First-principles data

Calculations on cubic HgSr<sub>2</sub>Ge (space group Fm-3m, No. 225) with DFT-r2SCAN yield a volume of 30 Å³/atom. With HISS, we obtain for tetragonal AuTiZr<sub>2</sub> (space group P4/mmm, No. 123) a volume of 20 Å³/atom. Calculations on trigonal NbSi<sub>4</sub>C<sub>5</sub> (space group P3m1, No. 156) with OFR2 yield a volume of 11 Å³/atom. With PET-MAD-S 1.6 (machine-learned potential), we obtain for tetragonal Mo<sub>3</sub>WNb<sub>4</sub> (space group P4/mmm, No. 123) a volume of 17 Å³/atom. Calculations on tetragonal Al<sub>3</sub>CuPt<sub>2</sub> (space group P4/mmm, No. 123) with HISS yield a volume of 14 Å³/atom. With CHGNet 0.3.0 (machine-learned potential), we obtain for cubic CuPd<sub>2</sub>Zn (space group Fm-3m, No. 225) a volume of 14 Å³/atom. With DFT-r2SCAN, we obtain for MgCu2SiS2Se2 (space group Fmm2) a volume of 20 Å³/atom. With Stillinger-Weber (force field), we obtain for tetragonal Zn<sub>3</sub>SSe<sub>2</sub> (space group I-4m2, No. 119) ((001) plane strained biaxially by +2.4%) a volume of 22 Å³/atom.